Calculated properties

NiInAg₂F₈ (P2/m), neutral Ag-site vacancy, 24 atoms/cell by HSE12 => net spin moment of the cell 1 μB, largest spin moment on one atom 1.682 μB
Sc₂MgGeO₆ (R3), Zr dopant on a Sc site (site 1 of 2), 1 out of 14 by optB86b-vdW (remark: doubtful: the moment doesn't fit the electron count, so bands are partly filled on this k-mesh) => net spin moment of the cell 0.872 μB, largest spin moment on one atom 0.379 μB
Al₅B₂N₇ (R3m), C dopant on a N site (site 5 of 7), 3.57% C doping by DFT-r2SCAN => net spin moment of the cell 1 μB, largest spin moment on one atom 0.263 μB
HgTe (P3221), Fe substituting for Hg, 1 in 12 by DFT-r2SCAN => net spin moment of the cell 4 μB, largest spin moment on one atom 3.446 μB
Li₂BF₅ (Fddd), Ge dopant on a B site, 1 out of 4 by DFT-r2SCAN => net spin moment of the cell 1 μB
FeZrF6 (Fm-3m), neutral Zr vacancy, 32-atom cell by r2SCAN+rVV10 (remark: doubtful: the smearing may have much effect on the result) => net spin moment of the cell 19.41 μB
C40 CrSi₂, Pt dopant on a Si site, 1 out of 18 by DFT-r2SCAN (remark: doubtful) => net spin moment of the cell 2 μB, largest spin moment on one atom 0.548 μB
ScGeNbO₆ (P4₂nm), neutral Ge on the Nb site, 36 atoms/cell by DFT-r2SCAN (remark: doubtful: the moment doesn't fit the electron count, so bands are partly filled on this k-mesh) => net spin moment of the cell 0.797 μB, largest spin moment on one atom 0.147 μB
MnMgRb₂F₆ (Fm3̄m), neutral Mg-site vacancy, 40 atoms/cell by PBEsol+U => net spin moment of the cell 18 μB, largest spin moment on one atom 4.697 μB
AlTl₂F₅ (Cmcm), Zn dopant on a Tl site, 1 out of 8 by DFT-PBEsol => net spin moment of the cell 1 μB, largest spin moment on one atom 0.227 μB
Al₂In₂AsSb₃ (P4̄m2), neutral Sb on the In site, 32 atoms/cell by SCAN+rVV10 => net spin moment of the cell 0.066 μB, largest spin moment on one atom 0.007 μB
Mg3Zn4S5Se2 (R3m), Sb substituting for Se (next to 4 Mg), 1 in 6 by DFT-r2SCAN => net spin moment of the cell 1 μB, largest spin moment on one atom 0.348 μB
SbFeO2F2 (C2/c), Hf substituting for Sb, 1 in 6 by r2SCAN+rVV10 (remark: doubtful) => net spin moment of the cell 0.001 μB, largest spin moment on one atom 4.063 μB
Sn₂NaKCl₆ (R3), neutral Na on the Sn site (6-fold site), 30 atoms/cell by PBEsol+D3 => net spin moment of the cell 0.985 μB, largest spin moment on one atom 0.232 μB
Ca7CuPt2O12 (C2), N substituting for O (site 3 of 6), 1 in 24 by r2SCAN+D3(BJ) => net spin moment of the cell 1 μB, largest spin moment on one atom 0.623 μB
β-Ge₃N₄, Ta dopant on a Ge site, 1 out of 12 by DFT (LDA) (remark: doubtful: the moment doesn't fit the electron count, so bands are partly filled on this k-mesh) => net spin moment of the cell 0.555 μB, largest spin moment on one atom 0.260 μB